Calculated properties

compound  space group  system  theory  remark  result
bixbyite diindium trioxide  -  complex formed by an indium vacancy defect and nitrogen incorporated on the oxygen sublattice (Vac_{In}–N_{O}), charge 0, C1 symmetry, local vibrational mode: the 2nd highest of 2, in a phonon gap  HSE06 at r2SCAN's lattice  its lab check passed, but had no case like this; may lie within the host's longitudinal optical band  harmonic frequency 263 cm^-1
germanium monovacancy near the interface of GeO2 with the (001) face of germanium  -  site with 4 bonded Ge neighbours, 8.4 Å into Ge from interface 2  r2SCAN  one site in one model; not converged with the cell's size; the same calculation in HSE06 missed its lab check  effective correlation energy U (negative for negative-U behavior), charge state 0 0.32 eV; effective correlation energy U (negative for negative-U behavior), charge state -1 0.14 eV; effective correlation energy U (negative for negative-U behavior), charge state -2 0.48 eV; effective correlation energy U (negative for negative-U behavior), charge state -3 0.24 eV
monoclinic zirconium(IV) oxide  #14  complex formed by yttrium incorporated on the zirconium sublattice and hafnium incorporated on the zirconium sublattice (Y_{Zr}–Hf_{Zr}), charge +1, spin 1, about C1 symmetry, nucleus: O with 2 Zr at 2.12 to 2.14 Å, 1 O at 2.26 Å and 1 Y at 2.26 Å, 2.65 Å from the atom with the most spin  DD-PBE0 on HSE06 geometries  -  isotropic ¹⁷O hyperfine constant A_iso -30.6 MHz; A_dip(¹⁷O) (A∥ = A_iso + 2A_dip) -37.6 MHz; ¹⁷O nuclear quadrupole coupling e²Qq/h -8.62 MHz; net spin within the atom's Voronoi cell 0.482 electrons
amorphous 1:4:1 indium-gallium-zinc oxide  -  Ga atom (bonded to 4 O; 3.82 Å from the defect) at interstitial H (charge -1; as H on metal; nearest metals Ga at 1.6 Å, Zn at 1.8 Å, Ga at 2.8 Å, Ga at 2.9 Å and Ga at 3.0 Å)  r2SCAN  such values missed their lab check; a learned potential made the glass; usually not the lowest form at this charge  gallium-71 quadrupolar coupling C_Q 18.4 MHz; ηQ 0.14
amorphous 4:1:1 indium-gallium-zinc oxide  -  O atom (bonded to 2 In and 2 Zn; 3.24 Å from the defect) at interstitial H (charge +1; as a hydroxyl; nearest metals In at 2.6 Å, In at 2.7 Å, In at 2.7 Å, In at 3.0 Å and In at 3.1 Å)  r2SCAN  such values missed their lab check; a learned potential made the glass  oxygen-17 quadrupolar coupling C_Q 2.26 MHz; ηQ 0.31
ordered Mg0.75Cd0.25Te  #215  erbium incorporated on the cadmium sublattice (Er_{Cd}), alloy with ordered site occupancies  r2SCAN+rVV10  -  Q_Bader(Er), q = +1 1.79 e
single tungsten adatom at an A-type step, with its square microfacet, on Os(0001)  -  -  PBEsol  the same calculation in r2SCAN+rVV10 missed its lab check on barriers  terrace migration energy for hopping, upper terrace 0.747 eV; activation energy for adatom hopping along the foot of the step 1.573 eV; energy barrier for an adatom at the upper step edge to hop down to the lower terrace 1.435 eV; Ehrlich–Schwoebel barrier for hopping (step-descent saddle energy minus terrace saddle energy) 0.668 eV; step-descent barrier by exchange, from the upper step edge 1.028 eV; excess energy of the exchange-descent transition state over the terrace-diffusion transition state 0.261 eV
amorphous 1:3:6 indium-gallium-zinc oxide  -  O atom (bonded to 2 Ga and 2 Zn; 2.62 Å from the defect) at an O vacancy holding one H (charge +1; as H on metal; the missing O was bonded to 1 Ga and 3 Zn; nearest metals Ga at 1.8 Å, Zn at 2.0 Å, Zn at 2.3 Å, Zn at 2.8 Å and Ga at 3.4 Å)  HSE06 on r2SCAN geometries  such values missed their lab check; a learned potential made the glass  oxygen-17 quadrupolar coupling C_Q -2.51 MHz
Ga2O3 in the amorphous phase  -  Ga atom (bonded to 5 O; 2.75 Å from the defect) at interstitial H (charge +1; as a hydroxyl; nearest metals Ga at 2.3 Å, Ga at 2.6 Å, Ga at 2.7 Å, Ga at 2.7 Å and Ga at 2.9 Å)  LAK on r2SCAN geometries  such values missed their lab check; a learned potential made the glass  gallium-71 quadrupolar coupling C_Q 18.4 MHz
MoO2Cl2* → MoO2Cl* + Cl* on Mo(110) already carrying 3.6 × 10¹⁴ C2H5/cm²  -  A = 1.12 nm²  harmonic transition-state theory on optB88-vdW//rev-vdW-DF2  the same calculation in rev-vdW-DF2 missed its lab check on clean surfaces' barriers; the layer rearranges into a higher form than its reference, and a lower one may exist; it may split as it lands; no saddle, and the path may rise further; may be too fast, as any rise to the separated fragments isn't counted  log10(kf/s⁻¹) at 200 °C 10.0; log10(kf/s⁻¹) at 300 °C 10.5; log10(kf/s⁻¹) at 400 °C 10.9
MoCl4* + Si* → MoCl3* + SiCl* on Si-terminated tetragonal MoSi2(112) with a Si precoverage of 16.9 per nm²  -  A = 1.24 nm²  harmonic transition-state theory on RPBE//rev-vdW-DF2  the surface itself rearranges; the layer rearranges into a lower form than its reference; the layer has a lower arrangement that the search missed; may be too fast, as any rise to the separated fragments isn't counted  base-10 logarithm of the per-site forward rate constant in s⁻¹ at 200 °C and unit coverages 11.0; base-10 logarithm of the per-site forward rate constant in s⁻¹ at 300 °C and unit coverages 11.4; base-10 logarithm of the per-site forward rate constant in s⁻¹ at 400 °C and unit coverages 11.7
ordered Hf0.5Zr0.5O2  #7  complex formed by silicon incorporated on the hafnium sublattice and silicon incorporated on the hafnium sublattice (Si_{Hf}–Si_{Hf}), polar orthorhombic phase, Hf and Zr in alternate (001) planes, charge -1, spin 1/2, about C1 symmetry, nucleus: Si with 4 O at 1.66 to 1.70 Å, part of the defect, 3.55 Å from the atom with the most spin  r2SCAN on HSE06 geometries  this charge is never the stable one; the isotropic part lacks core polarization  A_iso(²⁹Si) 0.50 MHz; silicon-29 dipolar hyperfine coupling constant (A∥ − A_iso)/2 -0.27 MHz
an N vacancy near the interface of Si3N4 on the polar faces of GaN  -  1.4 Å into the GaN from interface 1, the Ga face, (0001), of GaN against Si3N4  HISS  one site in one model; a metastable level in HSE06; the same calculation in HSE06 missed its lab check  ε(+3/+2) − E_VBM, GaN 0.94 eV; ε(+2/+1) − E_VBM, GaN 0.78 eV
rhodium monosilicide  #62  He_{i} migration, He kicks out Si and occupies its site during migration, slowest axis ∥ [100]  RPBE + harmonic transition-state theory on rescaled r2SCAN geometries and vibrations  not checked against measurements  common logarithm of the diffusion constant in m² s⁻¹ at 100 °C -21.2; common logarithm of the diffusion constant in m² s⁻¹ at 400 °C -14.4; common logarithm of the diffusion constant in m² s⁻¹ at 800 °C -11.2; activation energy for diffusion from the Arrhenius slope at 400 °C 1.15 eV; log₁₀[D₀/(m² s⁻¹)] at 400 °C -5.8
HI adsorbed on C2H5-precovered Ru(0001) with 5.9 C2H5 per nm²  -  A = 1.02 nm²  rev-vdW-DF2  -  net charge of the adsorbed species by Bader analysis -0.03 e; work function shift upon adsorption 0.34 eV; highest adsorbate normal-mode frequency (harmonic approximation) 2002 cm^-1
adsorbate-free rutile-type TiO2(110)  -  ordered monolayer of the phosphonic acid C10H6F17O3P (R-PO(OH)2 → RPO3H* + H*, R = 1H,1H,2H,2H-perfluorodecyl, H* on a surface anion), 2-molecule cell, 2.09 molecules/nm²  BEEF-vdW on rev-vdW-DF2 geometries  not checked against measurements; sensitive to the slab's thickness  average reaction energy per adsorbate (uncoated surface and gas as reference, negative = favourable) -2.75 eV